Simulation summary

compound	symmetry	case	method	volume per atom [Å³/atom]
BaF₄Pd	I4/mcm	-2.25% biaxial strain in the (110) plane	PBE	18